DFT results

compound; symmetry; case; theory; remark; N2 dissociation barrier starting from the gas-phase molecule, with energies and relaxed structures from a machine-learned interatomic potential [eV]; N2 dissociation barrier from the adsorbed state, with energies and relaxed structures from a machine-learned interatomic potential [eV]; MLIP transition-state energy for N2 dissociation on MLIP-relaxed structures [eV]; MLIP energy of adjacent coadsorbed N2 fragments (MLIP-relaxed structures) [eV]
Mn2Ga3; #83; (121)-oriented surface; PET-MAD, on structures that it relaxed and DFT didn't; on (121), next to Ga and Mn; 0.73; 1.67; 0.729; -0.51